Computed values

At the LAK on r²SCAN geometries level, a Ga atom (bonded to 4 O; to 5 O without the defect; 2.70 Å from the defect) at interstitial H (charge +1; as a hydroxyl; nearest metals Zn at 2.3 Å, Zn at 2.6 Å, In at 2.7 Å, Ga at 2.7 Å and Zn at 2.7 Å) in a-InGaZnO4 model prepared by cooling at 270 K/ps (remark: such values missed their lab check; a learned potential made the glass) shows a ⁷¹Ga NMR quadrupolar coupling parameter C_Q of 12.8 MHz.
According to DFT-r2SCAN, a Ga atom (bonded to 4 O; 3.91 Å from the defect) at interstitial H (charge -1; as a hydroxyl; nearest metals Ga at 2.4 Å, Zn at 2.4 Å, Zn at 2.5 Å, Ga at 3.0 Å and Ga at 3.4 Å) in a-Ga-Zn-O (cation ratio Ga:Zn = 2:1) (remark: such values missed their lab check; a learned potential made the glass; metals trap two of the electrons; includes a lasting rearrangement of the glass) has a ⁷¹Ga NMR quadrupolar coupling parameter C_Q of -13.5 MHz and an electric field gradient asymmetry parameter of 0.85.
According to LAK on r²SCAN geometries, a Ga atom (bonded to 5 O at 1.86 to 2.08 Å) (the lower in coupling of 2 such) in a-In-Ga-O (cation ratio In:Ga = 1:1) (defect-free, melt-quenched sample 6) (remark: such values missed their lab check; a learned potential made the glass) has a ⁷¹Ga NMR quadrupolar coupling parameter C_Q of -11.7 MHz.
At the DFT-r2SCAN level, a Ga atom (bonded to 4 O; 2.90 Å from the defect) at interstitial H (charge +1; as a hydroxyl; nearest metals Ga at 2.3 Å, Ga at 2.4 Å, Ga at 2.7 Å, Ga at 2.9 Å and Ga at 3.1 Å) in amorphous Ga-Zn oxide (Ga:Zn = 5:1) (remark: such values missed their lab check; a learned potential made the glass; the sign means little, as η is near 1) shows a ⁷¹Ga NMR quadrupolar coupling parameter C_Q of -24.2 MHz and an electric field gradient asymmetry parameter of 0.93.
According to DFT-r2SCAN, a Ga atom (bonded to 4 O; 3.82 Å from the defect) at an O vacancy (charge 0; the missing O was bonded to 2 In and 2 Ga; nearest metals In at 1.9 Å, Ga at 1.9 Å, Ga at 2.4 Å, In at 2.4 Å and In at 3.6 Å) in amorphous In-Ga-Zn oxide (In:Ga:Zn = 2:3:1) (remark: such values missed their lab check; a learned potential made the glass) has a ⁷¹Ga NMR quadrupolar coupling parameter C_Q of -12.2 MHz and an electric field gradient asymmetry parameter of 0.87.
At the r²SCAN with semicore states level, a Ga atom (bonded to 4 O at 1.81 to 1.92 Å) (the lower in coupling of 2 such) in a-In-Ga-O (cation ratio In:Ga = 1:2) (defect-free, melt-quenched sample 6) (remark: such values missed their lab check; a learned potential made the glass) shows a ⁷¹Ga NMR quadrupolar coupling parameter C_Q of 21.1 MHz.
According to r²SCAN with semicore states, a Ga atom (bonded to 5 O at 1.85 to 2.16 Å) in amorphous 1:3:2 indium-gallium-zinc oxide (defect-free, melt-quenched sample 8) (remark: such values missed their lab check; a learned potential made the glass) has a ⁷¹Ga NMR quadrupolar coupling parameter C_Q of 18.4 MHz.
According to LAK on r²SCAN geometries, a Ga atom (with a share of the trapped electrons; neighbours O at 1.96, 2.00 and 2.15 Å; nearest metal In at 2.96 Å; 3.25 Å from the defect) at an O vacancy holding one H (charge -1; as H on metal; the missing O was bonded to 3 Ga; nearest metals Ga at 2.0 Å, Ga at 2.2 Å, Ga at 2.2 Å, Ga at 3.4 Å and In at 3.5 Å) in a-In-Ga-O (cation ratio In:Ga = 1:5) (remark: such values missed their lab check; a learned potential made the glass; it may ionize in a larger cell; metals trap two of the electrons, and in HSE06 such forms are almost never as stable as charge +1) has a ⁷¹Ga NMR quadrupolar coupling parameter C_Q of -26.9 MHz and an electric field gradient asymmetry parameter of 0.76.
At the HSE06 on r²SCAN geometries level, a Ga atom (bonded to 4 O; 3.33 Å from the defect) at an O vacancy holding one H (charge -1; as H on metal; the missing O was bonded to 3 Ga; nearest metals Ga at 1.6 Å, Ga at 1.9 Å, Ga at 2.1 Å, Ga at 3.2 Å and Ga at 3.4 Å) in amorphous Ga2O3 (remark: such values missed their lab check; a learned potential made the glass; metals trap two of the electrons) shows a ⁷¹Ga NMR quadrupolar coupling parameter C_Q of 34.3 MHz.
According to LAK on r²SCAN geometries, a Ga atom (bonded to 4 O; 3.03 Å from the defect) at interstitial H (charge -1; as a hydroxyl; nearest metals Ga at 2.3 Å, Ga at 2.4 Å, In at 2.6 Å, In at 2.8 Å and Ga at 3.0 Å) in a-In-Ga-O (cation ratio In:Ga = 2:1) (remark: such values missed their lab check; a learned potential made the glass; it may ionize in a larger cell; metals trap two of the electrons, and in HSE06 such forms are almost never as stable as charge +1; includes a lasting rearrangement of the glass) has a ⁷¹Ga NMR quadrupolar coupling parameter C_Q of 23.4 MHz.
At the DFT-r2SCAN level, a Ga atom (bonded to 4 O; 3.00 Å from the defect) at an O vacancy (charge +2; the missing O was bonded to 2 In, 1 Ga and 1 Zn; nearest metals In at 2.3 Å, Zn at 2.5 Å, Ga at 2.8 Å, In at 2.8 Å and Ga at 3.0 Å) in amorphous In-Ga-Zn oxide (In:Ga:Zn = 1:1:2) (remark: such values missed their lab check; a learned potential made the glass) shows a ⁷¹Ga NMR quadrupolar coupling parameter C_Q of 13.1 MHz and an electric field gradient asymmetry parameter of 0.75.
At the DFT-r2SCAN level, a Ga atom (with a share of the trapped electrons; neighbours O at 1.87, 1.91 and 1.95 Å; nearest metal In at 2.63 Å; 1.64 Å from the defect) at an O vacancy with one H 4.0 Å away (charge -1; as H on metal; the missing O was bonded to 2 In and 2 Zn; the metals nearest to the vacant site are Ga at 1.6 Å, In at 1.6 Å, Zn at 2.1 Å, Ga at 3.2 Å and Zn at 3.4 Å) in amorphous 3:1:1 indium-gallium-zinc oxide (remark: such values missed their lab check; a learned potential made the glass; it may ionize in a larger cell; metals trap two of the electrons, and in HSE06 such forms are almost never as stable as charge +1) shows a ⁷¹Ga NMR quadrupolar coupling parameter C_Q of -18.5 MHz and an electric field gradient asymmetry parameter of 0.61.